Within r2SCAN+rVV10 on rev-vdW-DF2 geometries, an ordered monolayer of the alkyne C14H26 (R-C≡CH → RCC* + ½ H2, R = dodecyl) on pristine Cu(100) (4.51 molecules per nm², 2 per cell) (remark: not checked against measurements) is found to have a per-molecule reaction energy ΔE$_{r}$ (from the uncoated surface and gaseous reactant, ΔE$_{r}$ < 0 favorable) of -2.30 eV and a φ (uncoated substrate) of 4.65 eV.

An ordered monolayer of the thiol C2H6S (R-SH → RS* + H*, R = ethyl, H* on a surface anion) on clean (101) facet of anatase-phase TiO$_{2}$ (2.58 molecules per nm², 1 per cell) was studied in r2SCAN+rVV10 on rev-vdW-DF2 geometries (remark: not checked against measurements; protons moved, so the layer isn't quite the equation's product), where its per-molecule reaction energy ΔE$_{r}$ (from the uncoated surface and gaseous reactant, ΔE$_{r}$ < 0 favorable) equals -1.02 eV.

Within optB88-vdW on rev-vdW-DF2 geometries, an ordered monolayer of the phosphonic acid C18H39O3P (R-PO(OH)2 → RPO3H* + H*, R = octadecyl, H* on a surface anion) on bare monoclinic HfO2(001) (3.79 molecules per nm², 1 per cell) (remark: not checked against measurements) is found to have a per-molecule reaction energy ΔE$_{r}$ (from the uncoated surface and gaseous reactant, ΔE$_{r}$ < 0 favorable) of -5.62 eV.

An ordered monolayer of the phosphonic acid C12H27O3P (R-PO(OH)2 → RPO3H* + ½ H2, R = dodecyl) on bare TiN(100) (3.2 molecules per nm², 2 per cell) was studied in r2SCAN+rVV10 on rev-vdW-DF2 geometries (remark: not checked against measurements), where its per-molecule reaction energy ΔE$_{r}$ (from the uncoated surface and gaseous reactant, ΔE$_{r}$ < 0 favorable) equals -4.26 eV and its φ (uncoated substrate) equals 2.79 eV.

Within rev-vdW-DF2, an ordered monolayer of the aminosilane C16H34F3NSi (O-H* + R-SiMe2(NMe2) → O-SiMe2R* + HNMe2, R = 12,12,12-trifluorododecyl) on (0001) face of α-quartz (SiO$_{2}$) carrying 9.7 geminal silanol groups per square nanometre (3.25 molecules per nm², 2 per cell) (remark: not checked against measurements) is found to have a per-molecule reaction energy ΔE$_{r}$ (from the uncoated surface and gaseous reactant, ΔE$_{r}$ < 0 favorable) of -0.96 eV and a reaction energy per unit area relative to the uncoated surface and gas-phase molecules (negative = favorable) of -3.1 eV/nm².

Within r2SCAN+rVV10 on rev-vdW-DF2 geometries, an ordered monolayer of the carboxylic acid C12H24O2 (R-COOH → RCOO* + ½ H2, R = undecyl) on bare W(110) (4.04 molecules per nm², 2 per cell) (remark: not checked against measurements) is found to have a per-molecule reaction energy ΔE$_{r}$ (from the uncoated surface and gaseous reactant, ΔE$_{r}$ < 0 favorable) of -3.07 eV and a φ (uncoated substrate) of 5.02 eV.

Within optB88-vdW on rev-vdW-DF2 geometries, an ordered monolayer of the aminosilane C6H17NSi (O-H* + R-SiMe2(NMe2) → O-SiMe2R* + HNMe2, R = ethyl) on OH-terminated α-Al$_{2}$O$_{3}$(0001) with a bridging OH density of 15.3 nm⁻² (2.56 molecules per nm², 2 per cell) (remark: not checked against measurements) is found to have a per-molecule reaction energy ΔE$_{r}$ (from the uncoated surface and gaseous reactant, ΔE$_{r}$ < 0 favorable) of -0.76 eV.

An ordered monolayer of the sulfonic acid C8H18O3S (R-SO3H → RSO3* + ½ H2, R = octyl) on pristine Ru(0001) (3.17 molecules per nm², 1 per cell) was studied in r2SCAN+rVV10 on rev-vdW-DF2 geometries (remark: not checked against measurements), where its per-molecule reaction energy ΔE$_{r}$ (from the uncoated surface and gaseous reactant, ΔE$_{r}$ < 0 favorable) equals -2.57 eV and its φ (uncoated substrate) equals 5.17 eV.

Within optB88-vdW on rev-vdW-DF2 geometries, an ordered monolayer of the alkene C14H28 (Si-H* + R-CH=CH2 → Si-CH2CH2R*, R = dodecyl) on H–Si(111) (one H on each surface Si) (3.13 molecules per nm², 2 per cell) (remark: not checked against measurements) is found to have a per-molecule reaction energy ΔE$_{r}$ (from the uncoated surface and gaseous reactant, ΔE$_{r}$ < 0 favorable) of -2.68 eV.

Within optB88-vdW on rev-vdW-DF2 geometries, an ordered monolayer of the alkyne C20H38 (R-C≡CH → RCC* + ½ H2, R = octadecyl) on pristine Mo(110) (4.09 molecules per nm², 2 per cell) (remark: not checked against measurements) is found to have a per-molecule reaction energy ΔE$_{r}$ (from the uncoated surface and gaseous reactant, ΔE$_{r}$ < 0 favorable) of -5.23 eV.

An ordered monolayer of the phosphonic acid C11H25O4P (R-PO(OH)2 → RPO3H* + H*, R = 11-hydroxyundecyl, H* on a surface anion) on pristine Cu$_{2}$O(111) (4.84 molecules per nm², 3 per cell) was studied in optB88-vdW on rev-vdW-DF2 geometries (remark: not checked against measurements; a non-stoichiometric surface may be more stable; not every molecule is bonded to the surface; protons moved, so the layer isn't quite the equation's product; includes a rearrangement of the surface), where its per-molecule reaction energy ΔE$_{r}$ (from the uncoated surface and gaseous reactant, ΔE$_{r}$ < 0 favorable) equals -3.42 eV.